{"formula": "triclinic SnCuF₆", "sg": "P1̄, no. 2", "xc": "r2SCAN+rVV10", "calculated VBM–CBM gap [eV]": 1.01}
{"formula": "orthorhombic Cu₂SiO₃", "sg": "Cmc2₁, no. 36", "case": "+0.8% biaxial strain in the (100) plane", "xc": "rVV10", "calculated direct band gap [eV]": 1.132}
{"formula": "hexagonal ZnAg₅", "sg": "P6̄m2, no. 187", "xc": "DFT (PBEsol)", "remark": "without LO-TO splitting", "highest optical phonon frequency at Γ [cm^-1]": 195}
{"formula": "orthorhombic Pb₃BaSe₄", "sg": "Cmmm, no. 65", "xc": "PET-OMAD-S (machine-learned potential)", "Voigt–Reuss–Hill shear modulus [GPa]": 21.27, "VRH Young's modulus [GPa]": 55.03, "Poisson's ratio νH in the Hill approximation": 0.293, "aggregate compressional wave velocity VP [km s⁻¹]": 3.137, "polycrystalline transverse sound velocity [km s⁻¹]": 1.696, "θD^el [K]": 181.0}
{"formula": "tetragonal VGeO₄", "sg": "I4̄, no. 82", "xc": "DFT (PBEsol)", "elastic constant C13 [GPa]": 13.90, "elastic constant C33 [GPa]": 47.46, "elastic constant C44 [GPa]": 7.48, "max. atomic spin moment ms [μB]": 0.739, "Poisson's ratio νH in the Hill approximation": 0.240, "aggregate compressional wave velocity VP [km s⁻¹]": 3.300}
{"formula": "trigonal Pd₂Pt", "sg": "P3̄m1, no. 164", "case": "+2% biaxial strain in the (0001) plane", "xc": "SevenNet-0 (machine-learned potential)", "remark": "without LO-TO splitting", "highest optical phonon frequency at Γ [cm^-1]": 157}
{"formula": "Ta3Mn", "sg": "P4/mmm", "xc": "DFT (PBEsol)", "volume [A^3/atom]": 15.8}
{"formula": "rhombohedral Li₄Ge₄As₃P", "sg": "R3m, no. 160", "xc": "DFT (r2SCAN)", "theoretical density [g/cm³]": 3.974, "mean distance to the closest neighbouring atom [Å]": 2.560, "lattice constant a [Å]": 7.398, "c-axis length [Å]": 15.18, "P–neighbour distance averaged over the 6 closest atoms [Å]": 2.593, "As–neighbour distance averaged over the 6 closest atoms [Å]": 2.646}
{"formula": "tetragonal AlAgAu₂", "sg": "P4/mmm, no. 123", "xc": "DFT (r2SCAN)", "volume [A^3/atom]": 16.7}
{"formula": "tetragonal PtMn₂Ge", "sg": "P4/mmm, no. 123", "case": "-1.2% uniaxial strain along [100]", "xc": "SevenNet-0 (machine-learned potential)", "elastic strain energy [meV/atom]": 0.458, "uniaxial stress σ (positive in tension) [GPa]": -0.824}
{"formula": "SrNiGeZn2", "sg": "Cmcm", "xc": "hybrid DFT (HSE06)", "enthalpy of formation [eV atom⁻¹]": -0.31}
{"formula": "tetragonal InAuSc₂", "sg": "P4/mmm, no. 123", "case": "at 1 GPa", "xc": "HSE03", "remark": "doubtful: differences from other cells or methods may come from unequal k-meshes, smearings or other settings; without LO-TO splitting", "highest optical phonon frequency at Γ [cm^-1]": 243}
{"formula": "Ge3Si", "sg": "Pmma", "xc": "rSCAN", "calculated direct band gap [eV]": 0.820}
{"formula": "LaLiSTe", "sg": "R-3m", "case": "+0.75% biaxial strain in the (10-10) plane", "xc": "hybrid DFT (HSE06)", "lowest zone-center optical phonon frequency (negative if imaginary) [cm^-1]": 52.88}
{"formula": "tetragonal CaSiN₂", "sg": "I4̄2d, no. 122", "xc": "DFT (PBEsol)", "remark": "without LO-TO splitting", "highest optical phonon frequency at Γ [cm^-1]": 898}
{"formula": "hexagonal CuKS", "sg": "P6̄m2, no. 187", "xc": "PET-OMat-S (machine-learned potential)", "remark": "without LO-TO splitting", "highest optical phonon frequency at Γ [cm^-1]": 223}
{"formula": "orthorhombic ZnCaBaAs₂", "sg": "Cmc2₁, no. 36", "xc": "DFT (PBEsol)", "polycrystalline transverse sound velocity [km s⁻¹]": 2.428, "θD^el [K]": 271.4}
{"formula": "tetragonal RaBaSe₂", "sg": "P4/mmm, no. 123", "case": "1 + 1 superlattice", "xc": "LAK", "enthalpy of formation [eV atom⁻¹]": -2.24}
{"formula": "tetragonal HgTe", "sg": "P4₂/mnm, no. 136", "case": "+0.5% biaxial strain in the (001) plane", "xc": "SevenNet-0 (machine-learned potential)", "elastic strain energy [meV/atom]": 0.188, "mean biaxial stress (tension positive) [GPa]": 0.156}
{"formula": "ZrV4W", "sg": "F-43m", "case": "at 3 GPa", "xc": "DFT (r2SCAN)", "remark": "without LO-TO splitting", "highest optical phonon frequency at Γ [cm^-1]": 347}
{"formula": "NbVRuC", "sg": "P-6m2", "xc": "PET-OMAD-S (machine-learned potential)", "compression modulus [GPa]": 250}
{"formula": "trigonal Sb₄Se₄BrCl₃", "sg": "P3m1, no. 156", "xc": "r2SCAN+D3(BJ)", "effective mass of electrons [m₀]": 0.29}
{"formula": "cubic Pt₇Co", "sg": "Fm3̄m, no. 225", "xc": "EAM (force field)", "volume [A^3/atom]": 14.5}
{"formula": "monoclinic InCl₂Br", "sg": "C2/m, no. 12", "case": "+4.5% shear strain between [010] and [001]", "xc": "HSE06+D3", "calculated VBM–CBM gap [eV]": 4.35}
{"formula": "orthorhombic WBa₂O₅", "sg": "Pnma, no. 62", "case": "+3.6% uniaxial strain along [100], other dimensions held", "xc": "DFT (PBEsol)", "lowest zone-center optical phonon frequency (negative if imaginary) [cm^-1]": -39.17, "direction-averaged optical dielectric constant": 4.516, "n∞ (orientational average)": 2.125}
{"formula": "MnCo2Zn4", "sg": "R-3m", "xc": "MACE-MPA-0 (machine-learned potential)", "remark": "doubtful: the cells may differ in a second way, such as a distortion that only some of them made, so their differences needn't come from the stated change", "volume [A^3/atom]": 12.9}
{"formula": "tetragonal MgAs₂", "sg": "I4₁22, no. 98", "xc": "mTASK", "effective mass of electrons [m₀]": 0.30}
{"formula": "Nb2VN3", "sg": "Amm2", "xc": "DFT (PBEsol)", "calculated VBM–CBM gap [eV]": 0.00}
{"formula": "hexagonal Pt₅W", "sg": "P6̄2m, no. 189", "case": "at 6 GPa", "xc": "EAM (force field)", "volume [A^3/atom]": 15.3}
{"formula": "trigonal GaIn₂PSb₂", "sg": "P3m1, no. 156", "xc": "DFT (PBEsol)", "lowest zone-center optical phonon frequency (negative if imaginary) [cm^-1]": 33.94, "lattice thermal conductivity (κxx + κyy + κzz)/3 at 300 K [W/(m K)]": 12.17, "in-plane (⊥ c) lattice thermal conductivity at 300 K [W/(m K)]": 12.72, "c-axis phonon thermal conductivity κph at T = 300 K [W/(m K)]": 11.08, "Tr(κL)/3 at 300 K with zero isotopic mass variance [W/(m K)]": 12.27}
{"formula": "tetragonal AuNi₂ZnN", "sg": "P4/mmm, no. 123", "case": "on the lattice of MgNi2AuN", "xc": "hybrid DFT (HSE06)", "calculated VBM–CBM gap [eV]": 0.00}
{"formula": "orthorhombic B₅N₃PAs", "sg": "Imm2, no. 44", "case": "+1.5% biaxial strain in the (100) plane", "xc": "GFN1-xTB (tight binding)", "elastic strain energy [meV/atom]": 7.343, "mean biaxial stress (tension positive) [GPa]": 9.109}